Simulation summary

Q: What does r2SCAN+rVV10 give for Mg2NiCuSnSb [R3m]?
A: The shear modulus is 45 GPa and the Young's modulus is 115 GPa.